{"compound": "bare α-quartz SiO2(0001), closed by siloxane bridges", "system": "band of the antisymmetric Hf-N stretch of N bonded to two C and Hf (mixed with the rock of CH3 bonded to C; skeletal bend at N bonded to two C and Hf; 2 modes per cell) at the reacting site after the step Hf(NEtMe)4 → Hf(NEtMe)3* + NEtMe*, 1.4 nm² cell", "method": "r2SCAN+rVV10", "remark": "the product may have lower forms", "mean length of the stretching bonds [Å]": 2.044, "Cartesian force constant between the bond's two atoms (along the bond) [eV/Å²]": 17.6, "share of the named motion in the band [%]": 29}
{"compound": "otherwise Cl-covered Si(001)-2×1", "system": "band of the symmetric As-Cl stretch of Cl bonded to As (one mode per cell) at the reacting site after the step AsCl3(g) → AsCl2* + Cl* (at the two atoms of one dimer (bare Si and bare Si)), 2.4 nm² cell", "method": "rev-vdW-DF2", "remark": "the product may have lower forms", "mean length of the stretching bonds [Å]": 2.201}
{"compound": "otherwise H-terminated Ge(110)", "system": "band of the Ge-H stretch of GeH bonded to two Ge (one mode per cell) at the reacting site after the step GeH3* → GeH* + H2(g) (at two bonded surface atoms (Ge-GeH3 and Ge-H)), 1.4 nm² cell", "method": "rev-vdW-DF2", "remark": "the product may have lower forms", "mean length of the stretching bonds [Å]": 1.604}
{"compound": "hydroxylated m-HfO2(-111) (2.3 terminal OH and 2.3 μ-OH per nm²)", "system": "band of the antisymmetric C-H stretch of CH3 bonded to N (the higher in wavenumber of 2 such; 2 modes per cell) at the reacting site after the step O-H* + SiMe2(NMe2)2 → O-SiMe2(NMe2)* + HNMe2, 1.3 nm² cell", "method": "r2SCAN+rVV10", "remark": "the product may have lower forms", "mean length of the stretching bonds [Å]": 1.090, "Cartesian force constant between the bond's two atoms (along the bond) [eV/Å²]": 30.6}
{"compound": "β-Si3N4(0001) surface terminated with 6.0 NH2 and 6.0 NH per nm²", "system": "band of the antisymmetric N-H stretch of weakly hydrogen-bonded NH2 bonded to Si (4 modes per cell) at the reacting site before the step N-MoF5* + NH3 → N-MoF4(NH2)* + HF (earlier: MoF6 binds at N-H and loses F as HF; one surface proton had also moved), 1.5 nm² cell", "method": "rev-vdW-DF2", "mean length of the stretching bonds [Å]": 1.019}
{"compound": "hydroxylated (0001) face of α-Al2O3 with 5.1 singly coordinated and 5.1 multiply coordinated OH groups per nm²", "system": "band of the O-H stretch of OH bonded to Al (7 modes per cell), 1.4 nm² cell", "method": "rev-vdW-DF2", "mean length of the stretching bonds [Å]": 0.967}
{"compound": "bare Ru(0001)", "system": "band of the Ru-O stretch of O bonded to Mo and Ru (the lower in wavenumber of 2 such; one mode per cell) at the reacting site after the step MoO2Cl2 → MoO2Cl* + Cl*, 1.0 nm² cell", "method": "rev-vdW-DF2", "remark": "the product may have lower forms", "mean length of the stretching bonds [Å]": 2.087}
{"compound": "bare Co(0001)", "system": "band of the S-C stretch of CH2 bonded to C and S (mixed with the skeletal bend at CH2 bonded to C and S; one mode per cell) at the reacting site after the step EtSH → SEt* + H* (EtSH dissociates at a bond to H), 0.8 nm² cell", "method": "PBEsol", "remark": "the product may have lower forms", "mean length of the stretching bonds [Å]": 1.836}
{"compound": "bare AlN(10-10)", "system": "band of the antisymmetric C-H stretch of CH3 bonded to N (4 modes per cell) at the reacting site after the step SiMe3(NMe2) → SiMe3* + NMe2*, 0.9 nm² cell", "method": "r2SCAN+rVV10", "remark": "the product may have lower forms", "mean length of the stretching bonds [Å]": 1.103, "Cartesian force constant between the bond's two atoms (along the bond) [eV/Å²]": 26.8}
{"compound": "hydroxylated monoclinic ZrO2(-111) slab carrying 2.3 terminal OH groups, 2.3 bridging OH groups and 2.3 H2O molecules per square nanometer", "system": "band of the O-H stretch of hydrogen-bonded OH bonded to two Zr (3 modes per cell), 1.3 nm² cell", "method": "PBEsol", "mean length of the stretching bonds [Å]": 0.996}
{"compound": "Si0.5Ge0.5(100)-(2×1):H (one H bonded to each dimer atom)", "system": "band of the antisymmetric N-C stretch of CH3 bonded to N (mixed with the skeletal bend at Hf bonded to three N and Si; rock of CH3 bonded to N; 3 modes per cell) at the reacting site after the step Si-H* + Hf(NMe2)4 → Si-Hf(NMe2)3* + HNMe2, 1.2 nm² cell", "method": "rev-vdW-DF2", "remark": "one random arrangement of the alloy; the product may have lower forms", "mean length of the stretching bonds [Å]": 1.452}
{"compound": "4H-SiC(0001) surface with each topmost Si atom terminated by one H", "system": "band of the Si-H stretch of SiH bonded to three C (4 modes per cell) at the reacting site after the step Si-H* + MoO2Cl2 → Si-MoO2Cl* + HCl, 1.0 nm² cell", "method": "rev-vdW-DF2", "remark": "the product may have lower forms", "mean length of the stretching bonds [Å]": 1.496}